Compound & Space group & Method & Smallest cell that fits InP(001) within 2% [Å²] & Strain at the best simple match to InP(001) [%] \\
\hline
FeSbTe & P2$_1$/c & DFT (r2SCAN) & 227 & 7.3 \\